Formula & Symmetry & System & Theory & Remark & Result \\
\hline
cubic Rb2PtH6 (110) surface & Fm-3m, no. 225 & t_film = 8.9 Å & TPSS & doubtful: it includes the strain energy of another functional's geometry & surface energy per unit area 0.2 J m⁻² \\
rhombohedral Al2B2P3Sb & R3m, no. 160 & - & PBEsol+D3(BJ) & - & computed largest gap near E_F 0.532 eV; computed highest occupied to lowest unoccupied eigenvalue gap 0.532 eV \\
MnRuNiGa & F-43m & - & mBEEF & - & N(E) within ~0.2 eV of E_F 0.403 states/eV per atom; ⟨v_F⟩ 2.506 10⁵ m/s; spin polarization near E_F 64.42 %; largest local magnetic moment (spin contribution) 3.568 Bohr magnetons \\
tetragonal Ca2Mg5As3N2 & I4/mmm, no. 139 & neutral Mg monovacancy (V_Mg) (site 2 of 2), supercell of 24 atoms & r2SCAN & - & average outward displacement of the defect's nearest neighbors 0.085 Å; max. displacement of host atoms 0.289 Å \\
tetragonal Ti2MoGa2 (101) surface & P4/mbm, no. 127 & t_film = 12.1 Å & r²SCAN+SOC & - & N(E) within ~0.2 eV of E_F 0.643 states/eV per atom \\
VAl5 & P6322 & (10-10) surface, 4.2 Å film & HSE06 & doubtful & spin polarization near E_F -10.12 % \\
trigonal AlNbCN & P3m1, no. 156 & Cl dopant on a C site (Cl_C), substitution level 1/9 & SevenNet-l3i5 (machine-learned potential) & - & substitutional energy -0.3 eV \\
TiAgIn & C2/m & (100) surface, 21.4 Å film & HSE06 & - & total magnetic moment per atom 0.5 μ_B/atom \\
monoclinic CdGa13N4P10 & C2, no. 5 & - & r2SCAN & - & a-axis lattice constant 5.190 Å; b 36.66 Å; lattice parameter c 5.190 Å \\
orthorhombic Y7Pt2Se2 (010) surface & Imm2, no. 44 & t_film = 15.1 Å & r2SCAN & - & vacuum work function 3.5 eV \\
rhombohedral Mg3Ni2In2 & R-3m, no. 166 & neutral Ni-on-Mg antisite defect (Ni_Mg) (14-fold site), supercell of 28 atoms & HSE06 & - & N(E) within ~0.4 eV of E_F 0.275 states/eV per atom \\
rhombohedral strontium iodide (SrI2) & R-3m, no. 166 & 2D sheet, 2 ML & HSE06+D3 & - & m_e* 0.58 m0 \\